[DD-RSH-CAM with spin-orbit coupling] Zn2GeSiAs4 in #82: calculated bandgap = 1.41 eV
[HSE06] Pb2GeO6 in #150: calculated bandgap = 0.77 eV
[HSE06] BiTeOF7 in #2: calculated bandgap = 5.52 eV
[r2SCAN] Na3SbO3 in #217: calculated bandgap = 3.41 eV
[HSE06] HfMo6S14Cl12 in P-3m1: calculated bandgap = 2.89 eV
[HSE06] CaGeN2 in Pca21: calculated bandgap = 3.89 eV
[HSE06] CoAl3O6 in Pc: calculated bandgap = 4.23 eV
[HSE06] Ba2Pb6La4V5S22 in P-1: calculated bandgap = 0.74 eV
[HSE06] Ca7BeV4O12 in P3m1: calculated bandgap = 3.03 eV
[r2SCANh] Cs8MnSn8I7O48 in #149: calculated bandgap = 1.59 eV
[HSE06] HfRe2N6 in #141: calculated bandgap = 1.20 eV
[G0W0 with spin-orbit coupling] Lu3O3(OH)Se in R-3m: calculated bandgap = 3.51 eV
[r2SCAN+rVV10] GaAlN2 in Pna21: calculated bandgap = 3.59 eV
[HSE06] Li8Sr3Ca3CuP3N12 in #4: calculated bandgap = 3.18 eV
[r2SCAN] KMn4Se8 in #166: calculated bandgap = 0.00 eV
[HSE06] K2ZrO2(O2) in #60: calculated bandgap = 5.57 eV